Simulation summary

TiSi₃C₄ (space group P3m1, #156) was studied in DFT (PBEsol), where its static permittivity equals 15.2.

Within DFT (PBEsol), Cu₃Si (space group P4/mmm, #123) is found to have a phonon-limited resistivity at 300 K of 5.2 μΩ cm. In the lab, Cu3Si (phase not stated) shows a resistivity of 53 μΩ cm (film, 293 K).

SrPdNi (space group Imma) was studied in r2SCAN meta-GGA, where its energy of formation equals -0.29 eV/atom.

PtAu2 (space group P-3m1) was studied in r2SCAN+rVV10, where its density of states within about 0.2 eV of the Fermi level equals 0.390 states/eV per atom and its mean Fermi velocity equals 8.553 10⁵ m/s.

BeMgCd₂Te₂Se₂ (space group Cmm2, #35) was studied in AM05, where its energy of formation equals -0.58 eV/atom.

Within HSE06 hybrid DFT, LiAgPb₂Cl₆ (space group R3, #146) is found to have a theoretical band gap of 4.70 eV.

Within DFT (PBEsol), B4 MgSe is found to have a volume of 26.1 Å³/atom.

Within SevenNet-0 (machine-learned potential), defect chalcopyrite MnGa₂S₄ (biaxially strained by +3% in the (001) plane) (remark: without LO-TO splitting) is found to have a top optical phonon of 314 cm-1.

SrNbO₃ (space group R3̄c, #167) was studied in DFT (PBEsol), where its refractive index at 193 nm equals 1.645 and its extinction coefficient at 193 nm equals 1.129.

Ag₂HgZrTe₄ (space group I4̄2m, #121) was studied in DFT (PBEsol), where its elastic constant C33 equals 52.83 GPa, its elastic constant C44 equals 7.37 GPa, its Poisson's ratio (Hill average) equals 0.433, its longitudinal speed of sound in a polycrystal equals 2.916 km/s, its transverse speed of sound in a polycrystal equals 1.005 km/s and its elastic Debye temperature equals 106.4 K.

Within PBEsol+D3, La₃Au₃SbP₂H₃ (space group R3, #146) is found to have a volume of 17.9 Å³/atom.

W₂V₂Si₃Ge (space group Pm, #6) was studied in DFT-LDA, where its density of states within about 0.2 eV of the Fermi level equals 0.612 states/eV per atom.

Ba₂AlTaO₆ (space group Fm3̄m, #225) (uniaxial ε_[001] = +1.5%, ε_⊥ = 0) was studied in CAM-B3LYP, where its theoretical smallest direct gap equals 8.262 eV.

Within DFT (PBEsol), Na₂AgP (space group Cmcm, #63) (remark: doubtful) is found to have a mean electron mass of 0.25 m_e.

Within r2SCAN meta-GGA, ScZn₂SbO₆ (space group R3, #146) (+1.2% uniaxial strain parallel to [0001]) is found to have a mean transverse strain of -0.303 %.

Within r2SCAN meta-GGA, Zr₂Hf₃Ir (space group R3̄m, #166) is found to have a density of 11.85 g/cm³, a mean distance to the nearest neighbour of 2.800 Å, a lattice constant a of 5.966 Å, a lattice constant c of 12.42 Å and a mean distance from the Hf site to its 6 nearest neighbours of 2.886 Å.